Simulation summary

| Compound | Space group | System | Functional | Result |
|---|---|---|---|---|
| Al1 As4 In3 | Pmm2 | - | DFT (PBE) | lattice constant a 4.290 Å; lattice constant b 8.601 Å; lattice constant c 6.067 Å; density 4.978 g/cm³; mean distance to the nearest neighbour 2.581 Å |
| Mo1 N2 W1 | P-6m2 | - | DFT (PBEsol) | lattice constant a 2.832 Å; lattice constant c 22.72 Å; density 12.96 g/cm³; mean distance to the nearest neighbour 2.158 Å; shortest distance from N to its first shell of neighbours 2.148 Å; longest distance from N to its first shell of neighbours 2.183 Å |
| Ba2ZrTiO6 | Pmm2 | at 3 GPa | DFT (PBE) | lattice constant a 4.113 Å; lattice constant b 8.129 Å; lattice constant c 4.175 Å; density 6.064 g/cm³; mean distance to the nearest neighbour 2.142 Å; shortest distance from O to its first shell of neighbours 1.820 Å |
| Ag6 Au5 In3 | P3m1 | -1.5% biaxial strain in the (0001) plane | DFT (PBEsol) | lattice constant a 2.946 Å; lattice constant c 33.05 Å; density 13.21 g/cm³; mean distance to the nearest neighbour 2.882 Å; shortest distance from Ag to its first shell of neighbours 2.845 Å; longest distance from Ag to its first shell of neighbours 2.988 Å |